First-principles data

[harmonic transition-state theory on optB88-vdW//rev-vdW-DF2] reaction Me-amd* + O* → CH3NC(CH3)NCH2* + OH* on Ir(111), Me-amd: N,N'-dimethylacetamidinate (remark: the same calculation in rev-vdW-DF2 missed its lab check on barriers): base-10 logarithm of the per-site forward rate constant in s⁻¹ at 200 °C and unit coverages = -0.3, base-10 logarithm of the per-site forward rate constant in s⁻¹ at 300 °C and unit coverages = 2.0, base-10 logarithm of the per-site forward rate constant in s⁻¹ at 400 °C and unit coverages = 3.5, log10 of the reverse reaction rate per site in s⁻¹ at unit coverages and 300 °C = 1.8
[RPBE//rev-vdW-DF2] Ru(0001) with adsorbed Ru(C2H5)Cl3 (remark: the same calculation in rev-vdW-DF2 missed its lab check): formation energy (reference phases: Ru(s), CH4(g), HCl(g), H2(g)) = 0.24 eV
[RPBE//rev-vdW-DF2] the reaction SiBr2Cl2* → SiBr2Cl* + Cl* on Si-terminated TiSi(210) (axes b < c < a) (remark: only an estimate, as no saddle converged): saddle-point energy with respect to the gaseous reactant = 0.69 eV
[ωB97M-V//ωB97X-D3(BJ)] the gas-phase dissociative ionization e⁻ + ZrF4(NCMe) → ZrF4⁺ + MeCN + 2 e⁻, NCMe: acetonitrile (remark: not checked against measurements): thermodynamic threshold (T = 0 K) = 14.57 eV
[r²SCAN-D4//ωB97X-D3(BJ)] gas-phase dissociation Ir(CNMe) → Ir + CNMe, CNMe: methyl isocyanide (remark: not checked against measurements): BDE(0 K) = 3.11 eV
[HSE] interstitial H near the interface of amorphous SiO2 on amorphous InGaZnO4 (model 2), 4.0 Å into the amorphous SiO2 from interface 2, bonded to 1 O at charge +1, bonded to 1 Si at charge -1 (remark: one site in one model; its depth differs with its charge): M_tot (spin) for charge state +1 = 0.00 μB, minimum bond length at the H atom (H–O bond), charge state +1 = 0.965 Å, IAO partial charge on H (charge state +1) = 0.44 e
[r²SCAN] aluminum-terminated CsCl-type RuAl(100) with an atomically flat, uncontaminated surface, slab supercell with a 142 Å² surface area per side: top-layer relaxation (negative inward) = -17.8 %
[RPBE//rev-vdW-DF2] Rh(211) with adsorbed CH2C(O)CHCHCHC (remark: the same calculation in rev-vdW-DF2 missed its lab check): energy of formation from CH4(g), H2O(g) and H2(g) = 7.72 eV
[ωB97M-V/SMD//B3LYP-D4] oxidation of the Ge–Si bond in the SiGe cluster model GeH(OH)2-SiH3 by HO2⁻ in water, reactants plus 3 explicit H2O, etchant conc. 1 M, multistep oxidative route (remark: this method missed its lab check; the change with temperature is unreliable; ωB97M-V's barriers for Ge and SiGe are far above those from measured etch rates): largest free energy barrier at 80 °C measured from the reactants or any preceding minimum = 40.6 kJ/mol, log10 of the pseudo-first-order Eyring rate constant per bond in s⁻¹ at 80 °C and 1 mol/L etchant = 6.9
[r²SCAN+rVV10] Ge(111), with one Cl on each top Ge atom, band of the Ge-Cl stretch of Cl bonded to Ge (mixed with the motion of the slab's own bonds; 9 modes per cell), 1.2 nm² cell: intensity-weighted mean harmonic frequency = 434 cm^-1
[HSE06 on r²SCAN geometries] low-density a-InGaZnO4 (ρ = 5.53 g/cm³), Zn atom (bonded to 4 O; 3.80 Å from the defect) at interstitial H (charge -1; as a hydroxyl; nearest metals Zn at 2.4 Å, Zn at 2.4 Å, Ga at 2.5 Å, In at 2.9 Å and Ga at 2.9 Å) (remark: such values missed their lab check; a learned potential made the glass; metals trap two of the electrons, and in HSE06 such forms are almost never as stable as charge +1; includes a lasting rearrangement of the glass; the sign means little, as η is near 1): ⁶⁷Zn C_Q = -18.2 MHz
[r²SCAN] O-site F dopant in amorphous InGaZnO (In/Ga/Zn = 1/1/2), O site, defect-free cell: d(O–Zn) = 1.98, 2.13 Å, d(O–In) = 2.11, 2.21 Å (remark: a learned potential made the glass; not checked against measurements; one site in one model): energy of the oxygen vacancy filling reaction with half a molecule of F2 (defect charge 0 unfilled and +1 filled, Fermi level at the conduction band minimum, negative if favoured) = -4.52 eV, energy of the oxygen vacancy filling reaction with half a molecule of F2 (defect charge +2 unfilled and +1 filled, Fermi level at the conduction band minimum, negative if favoured) = -4.83 eV
[transition-state theory on r²SCAN+rVV10] clean cobalt (0001) surface, reaction Ru(dmbd)(CO)3 → Ru(dmbd)(CO)2* + CO* (Ru(dmbd)(CO)3 = tricarbonyl(2,3-dimethylbutadiene)ruthenium), surface cell area 0.84 nm², p = 10 Pa (remark: this method missed its lab check on sticking probabilities): log10 of the first-order pre-exponential factor for reaction of the adsorbed species in s⁻¹ at 250 °C = 13.3, log10[k(250 °C)/s⁻¹] for the adsorbed precursor state reacting = 12.3
[HSE06-D3(BJ)//r²SCAN+rVV10 with a ωB97M-V cluster correction] Si(111) with one F on each top Si atom, etch step (*Si)3Si• + SF4(g) → (*Si)3SiF + SF3(g) (the dangling bond taking F from SF4), 1.15 nm² surface cell (remark: not checked against measurements): adsorption energy before reaction (negative if bound) = -0.29 eV, ΔE_rxn (separated reactants → separated products) = -1.61 eV, energy change from the separated reactants to the products as adsorbed, desorption not included = -1.76 eV, energy to desorb the gaseous product = 0.15 eV
[HSE] wurtzite-structure GaN containing 4.17 at.% strontium and 4.17 at.% hafnium relative to total cations, stress-free, Ga44Sr2Hf2N48 SQS supercell, one configuration (remark: the same calculation in r2SCAN+rVV10 missed its lab check): ε∞ perpendicular to c = 5.23, ε∞ (E ∥ c) = 5.39
[HSE06-D3//r²SCAN+rVV10] adsorbed HfI4 on the hydroxylated (-111) surface of monoclinic HfO2, with 2.3 terminal and 2.3 bridging OH groups per nm², molecular adsorption, coverage 0.76 nm⁻² (remark: not checked against measurements; at best metastable, as a reacted form is lower in r2SCAN+rVV10; a bond of the surface opens): ΔE_ads (negative means binding) = -3.54 eV
[LAK] Bi2Ta3S6 (space group P63/mcm, No. 193), cell and coordinates from the r²SCAN meta-GGA: ⟨vF⟩ = 4.62 ×10⁵ m/s
[r²SCAN] O-site F dopant in amorphous InGaZnO (In/Ga/Zn = 3/1/2), O site, d(Zn–O) = 1.93, 1.94 Å and d(In–O) = 2.05 Å in the defect-free cell (remark: a learned potential made the glass; not checked against measurements; one site in one model): energy of the oxygen vacancy filling reaction with half a molecule of F2 (defect charge 0 unfilled and +1 filled, Fermi level at the conduction band minimum, negative if favoured) = -4.67 eV, energy of the oxygen vacancy filling reaction with half a molecule of F2 (defect charge +2 unfilled and +1 filled, Fermi level at the conduction band minimum, negative if favoured) = -4.63 eV
[r²SCAN] bcc Ta Σ57 (871)[-111] symmetric tilt grain boundary (remark: not checked against measurements): work of separation of the perfect crystal along the grain boundary planes = 5.38 J/m^2
[r²SCAN+rVV10] hydrogenated amorphous silicon carbide (a-SiC:H, 42 at.% H, Si40C44H60 cell), reaction Si-Si + NH3 → Si-NH2 + H-Si of one molecule with one Si-Si bond, single representative site, bond length 2.31 Å, nearest neighbors 1 H, 2 C and 1 Si for the attacked Si and 2 C and 2 Si for the leaving Si, whose other bonds lie at 103°, 113° and 114° to the breaking bond (remark: this method missed its lab check on reaction energies; the glass is a bond-switching model): ΔG of reaction at 25 °C, 1 bar per gas = 1.41 eV, ΔG of reaction at 400 °C, 1 bar per gas = 2.01 eV, ΔG of reaction at 900 °C, 1 bar per gas = 2.75 eV
[r²SCAN] Σ15 (5-12)[11-2] symmetric tilt grain boundary in rock-salt MgO (remark: not checked against measurements): EGB = 2.342 J/m^2, grain boundary expansion (excess volume per unit area) = 1.20 Å
[rev-vdW-DF2 on r²SCAN+rVV10 geometries] a-SiOCN (11 at.% H, Si40O40N18C10H14 supercell), reaction Si-O + NH3 → Si-NH2 + H-O of one molecule with one Si-O bond, at one 1.68 Å bond picked for a low transition state, with the attacked Si bonded to 2 O, 1 N and 1 C, and the leaving O to 2 Si at an angle of 153° to the bond (remark: barely checked against measurements; the glass is a bond-switching model; probably about 0.2 eV too low, to judge by coupled cluster on molecules; the highest of 2 saddles): transition-state energy relative to the gas-phase molecule and pristine glass = 0.65 eV
[harmonic transition-state theory on rev-vdW-DF2] surface reaction AlFI_ads → AlI_ads + F_ads on CoAl(110), Al/Co termination (remark: this method missed its lab check on barriers; a bond is so stretched that an adsorbate may be little more than its pieces): 200 °C forward rate constant, log10(k/s⁻¹) = -3.0, 300 °C forward rate constant, log10(k/s⁻¹) = -0.3, 400 °C forward rate constant, log10(k/s⁻¹) = 1.7
[HSE] Ga substituting for Al near the a-Al2O3/a-InGaZnO4 interface, distance to interface 1 = 1.8 Å, in a-Al2O3, O coordination number 4 (remark: one site in one model; shallow levels aren't counted): thermodynamically stable charge state for all Fermi levels in the gap of amorphous InGaZnO4 = 0.00 e
[ωB97M-V/C-PCM//B3LYP-D4] aqueous-phase H2O2 oxidation of the Ge-H bond in the Ge(GeH3)F2-H cluster model of Ge, reactants plus 3 explicit H2O, etchant conc. 1 M, multistep oxidative route (remark: this method missed its lab check): Gibbs energy change ΔG for forming the prereaction complex from the separated reactants at 25 °C = 18.0 kJ/mol, free energy ΔG of the reaction intermediate referenced to infinitely separated reactants (adduct, 25 °C) = 54.9 kJ/mol, free energy of the product complex with respect to the isolated reactants at 25 °C = -357.7 kJ/mol
[r²SCAN] cubic diamond (C), nitrogen interstitial (N_i), charge +1, C2 but nearly C2v symmetry, local vibrational mode: the 2nd highest of 3, mostly of atoms other than the defect's N: harmonic vibrational frequency = 1558 cm^-1, harmonic frequency with ¹³C replacing one ¹²C atom 1.25 Å from the defect's N = 1529 cm^-1
[GGA-PBEsol] wz-AlN with a cation-site In concentration of 33.3%, (0001) film, +2% biaxial strain, Al32In16N48 SQS cell, homogeneous polarization switching via the h-BN-like structure (remark: not checked against measurements): energy barrier for polarization reversal = 367.4 meV per formula unit, ΔE between final and initial polarization states, E_final − E_initial, with dopants kept on their original sites = -0.2 meV per formula unit, switched charge density along c divided by two (Ps) = 116.6 μC cm⁻²
[HSE] interstitial H near the interface of amorphous Al2O3 on amorphous InGa3Zn2O8, 0.6 Å into the amorphous InGa3Zn2O8 from interface 1, bonded to 1 O at charge +1, bonded to 1 Zn at charge -1 (remark: one site in one model): M_tot (spin) for charge state +1 = 0.00 μB, minimum bond length at the H atom (H–O bond), charge state +1 = 0.969 Å, IAO partial charge on H (charge state +1) = 0.38 e
[PBE0-D3(BJ)] gaseous MoHBr4: electric dipole moment = 0.28 D, ε_HOMO = -7.01 eV, theoretical ΔE_HOMO-LUMO = 2.79 eV, ZPE = 30.2 kJ/mol, S°_298 = 421 J/(mol K), calculated harmonic wavenumber of the strongest IR absorption band = 296 cm^-1
[r²SCAN-D4//ωB97X-D3(BJ)] gas-phase dissociative electron attachment e⁻ + WO2(OH)(OtBu) → WO2(OtBu)⁻ + OH (remark: not checked against measurements): thermodynamic threshold (T = 0 K) = 3.30 eV
[HSE06 on r²SCAN geometries] amorphous In-Ga-Zn-O (In:Ga:Zn = 2:1:1), O atom (bonded to 2 In and 2 Zn; 3.82 Å from the defect) at interstitial H (charge +1; as a hydroxyl; nearest metals Zn at 2.2 Å, Ga at 2.4 Å, Zn at 2.4 Å, In at 2.6 Å and In at 2.8 Å) (remark: such values missed their lab check; a learned potential made the glass): oxygen-17 quadrupolar coupling C_Q = 1.09 MHz
[PBEsol ΔSCF on r²SCAN geometries] zinc-blende SiGe (space group F-43m, No. 216), germanium interstitial (Ge_i), an ordered alloy, charge 0, atom: Ge with 4 Si at 2.38 to 2.57 Å and 1 Ge at 2.61 Å, bonded to the defect's own Ge (remark: such values missed their lab check; metastable, as the same atoms form a lower defect; one k-point can split like atoms by about 0.3 eV): ΔEB(Ge 2p) relative to the perfect crystal = 0.21 eV